At the MACE-MPA-0 (machine-learned potential) level, Lu4Ti3O12 [R-3] (at 4 GPa) shows a volume of 11.0 Å3/atom. According to PET-OMat-S (machine-learned potential), the lutetium cadmium selenide Lu<sub>2</sub>CdSe<sub>4</sub> [Fd-3m] ((110) biaxial strain, ε = +1%) has an energy difference ΔE with respect to the unstrained lattice of 1.538 meV/atom and a ⟨σ<sub>∥</sub>⟩ (tension positive) of 0.873 GPa. According to GGA-PBEsol, naquite (FeSi) ((111) biaxial strain, ε = +1%) has a volume of 11.0 Å3/atom. At the GGA-PBEsol level, NbNiAl2 [I-4m2] (+1.5% shear strain between [110] and [001]) shows a density of states within about 0.2 eV of the Fermi energy of 0.852 states/eV per atom, an average Fermi velocity of 2.901 10⁵ m/s, an energy difference ΔE with respect to the unstrained lattice of 0.466 meV/atom and a τ of 0.715 GPa.